Compound	Symmetry	System	Method	Remark	Isotropic ²⁹Si hyperfine parameter A_iso [MHz]	Anisotropic ²⁹Si hyperfine constant b (A∥ = a + 2b) [MHz]
diamond cubic Si	Fd-3m	interstitial Ca, charge 0, spin 1, about C3v symmetry, nucleus: Si with 4 Si at 2.36 Å, 7.07 Å from the atom with the most spin, mean of 6 alike	hybrid DFT (HSE06)	probably depends on the cell's size; rough, as it's sensitive to the k-mesh; the isotropic part lacks core polarization	-10.2	-0.08
beta-silicon carbide	-	Ni substitutional on Si, 3C polytype, charge +1, spin 1/2, about C3v symmetry, nucleus: Si with 4 C at 1.87 to 1.91 Å, 3.08 Å from the atom with the most spin, mean of 6 alike	DD-PBE0 on HSE06 geometries	the isotropic part lacks core polarization	-2.10	-0.26
sinoite (disilicon dinitride oxide)	-	Co substitutional on Si, charge +1, spin 3, about C1 symmetry, nucleus: Si with 1 O at 1.61 Å and 3 N at 1.71 to 1.76 Å, 3.22 Å from the atom with the most spin, mean of 2 alike	r2SCAN on HSE06 geometries	the isotropic part lacks core polarization	3.25	-0.37
quartz (silicon dioxide)	P3221, no. 154	Ir substitutional on Si, charge -1, spin 1, about C2 symmetry, nucleus: Si with 4 O at 1.60 to 1.62 Å, 3.03 Å from the atom with the most spin, mean of 2 alike	hybrid DFT (HSE06)	the isotropic part lacks core polarization	3.34	-0.51
hafnium orthosilicate	I41/amd, no. 141	F substitutional on O adjacent to a N substitutional on O, charge +1, spin 1/2, about Cs symmetry, nucleus: Si with 3 O at 1.62 to 1.63 Å and 1 N at 1.74 Å, 1.74 Å from the atom with the most spin	PBEsol on HSE06 geometries	the isotropic part lacks core polarization	30.7	0.97
beta-silicon nitride	P63/m, no. 176	C substitutional on Si adjacent to a Ti substitutional on Si, charge -3, spin 1/2, about C1 symmetry, nucleus: Si with 4 N at 1.65 to 1.75 Å, 3.08 Å from the atom with the most spin	DD-PBE0 on HSE06 geometries	the isotropic part lacks core polarization	-18.5	-1.16
zinc-blende SiGe	F-43m	Ta on Si's site, an ordered alloy, charge -1, spin 1, about Td symmetry, nucleus: Si with 4 Ge at 2.39 to 2.40 Å, 7.87 Å from the atom with the most spin, mean of 12 alike	hybrid DFT (HSE06)	the isotropic part lacks core polarization	-1.29	0.07
HZO	Pc, no. 7	Si substitutional on Hf adjacent to a W substitutional on Hf, polar orthorhombic phase, Hf and Zr in alternate (001) planes, charge -1, spin 3/2, about C1 symmetry, nucleus: Si with 4 O at 1.65 to 1.68 Å, part of the defect, 3.91 Å from the atom with the most spin	DD-PBE0 on HSE06 geometries	the isotropic part lacks core polarization	-0.48	-0.23
ZrSiO4	I41/amd	Al on Si's site next to interstitial H, charge -1, spin 1/2, about C1 symmetry, nucleus: Si with 4 O at 1.62 to 1.63 Å, 2.98 Å from the atom with the most spin	DD-PBE0 on HSE06 geometries	this charge is never the stable one; the isotropic part lacks core polarization	-1.15	-0.43
baddeleyite (zirconium dioxide)	-	Si substitutional on Zr adjacent to a Si substitutional on Zr, charge -1, spin 1/2, about C1 symmetry, nucleus: Si with 4 O at 1.64 to 1.67 Å, part of the defect, 5.87 Å from the atom with the most spin	DD-PBE0 on HSE06 geometries	this charge is never the stable one; the isotropic part lacks core polarization	0.03	-0.05
zinc-blende GaAs	F-43m	Si on Ga's site next to a vacancy of As, charge +1, spin 1/2, about Cs symmetry, nucleus: Si with 3 As at 2.39 Å, part of the defect and with the most spin	PBEsol on HSE06 geometries	this charge is never the stable one; the isotropic part lacks core polarization	-473	-33.2
hafnia	Pca21, no. 29	Al substitutional on Hf adjacent to a Si substitutional on Hf, charge 0, spin 1/2, about C1 symmetry, nucleus: Si with 4 O at 1.64 to 1.67 Å, part of the defect, 2.82 Å from the atom with the most spin	r2SCAN on HSE06 geometries	a lower, rearranged state exists; the electron may be partly the host's own; the isotropic part lacks core polarization	3.70	-0.32
cubic diamond (carbon)	-	substitutional Be adjacent to substitutional Si, charge -1, spin 1/2, about C3v symmetry, nucleus: Si with 3 C at 1.75 Å and 1 Be at 1.86 Å, part of the defect and with the most spin	hybrid DFT (HSE06)	the isotropic part lacks core polarization	-595	-61.2